formula & symmetry & system & method & remark & result \\
\hline
VW3MoC4N & #8 & +2.25% strain applied along the [100] axis & r²SCAN & - & volume 10.3 Å^3/atom \\
AgNbO3 & Pm-3m & on the lattice of NaNbO3 & BLYP & doubtful: the differences between the cells may be largely numerical noise or rounding & m$_e$* 0.39 mₑ \\